First-principles data

| crystal | symmetry | case | functional | result |
|---|---|---|---|---|
| CGeSi2 | R3m | (11-20) face, 8.8 Å film | PBE | N(E) within ~0.2 eV of E_F 0.257 states/eV per atom |
| BiSb3Se4Te2 | - | two-dimensional crystal | HSE06@PBE | CBM depth below vacuum 4.42 eV |
| Cd3HgTe5Zn | Cm | (0 1 0) face, 9.1 Å film | r2SCAN | ionisation energy 5.40 eV |
| GeO8Ti3 | P2/m | neutral titanium vacancy (site 2 of 2), 48-atom cell | rev-vdW-DF2 | maximum site-projected spin moment 0.001 μB |